Computed values

zirconium triselenide (#11), 2D sheet, 1 layer; PET-OMAD-S (machine-learned potential) (remark: doubtful: it includes the strain energy of another functional's geometry); formation energy -1.1 eV per atom
ScAlN<sub>2</sub> (#8); PET-OMat-S (machine-learned potential); volume 12 Å³ per atom